Simulation summary

When In2Te2S (C2/m) is calculated with HSE06+SOC, the thermopower of the undoped material at 900 K assuming DOS-proportional scattering is -620 uV/K. We ran r2SCAN+U on trigonal BaMnIrO$_6$ (P312, #149) and found that its mean on-site force constant Φ$_{ii}$ of Ba is 81 N/m, its mean on-site force constant Φ$_{ii}$ of Mn is 412 N/m, its mean on-site force constant Φ$_{ii}$ of Ir is 720 N/m and its mean on-site force constant Φ$_{ii}$ of O is 218 N/m.